First-principles data

tetragonal GaCo2MnC (P4/mmm, tetragonal); r2SCAN; average QTAIM charge of Mn: 0.72 e; average QTAIM charge of Co: 0.29 e; average QTAIM charge of Ga: 0.06 e; average QTAIM charge of C: -1.36 e
hexagonal ZrBaGe3O9 (P-6c2, hexagonal); r2SCAN; average QTAIM charge of Ba: 1.72 e; average QTAIM charge of Zr: 2.76 e; average QTAIM charge of Ge: 2.50 e; average QTAIM charge of O: -1.33 e
orthorhombic Sr4CN4 (Pnma, orthorhombic); r2SCAN; average QTAIM charge of Sr: 1.42 e; average QTAIM charge of C: 1.56 e; average QTAIM charge of N: -1.81 e
Sn2O(CN2) (Pccn); r2SCAN; average QTAIM charge of Sn: 1.36 e; average QTAIM charge of C: 1.80 e; average QTAIM charge of O: -1.34 e; average QTAIM charge of N: -1.60 e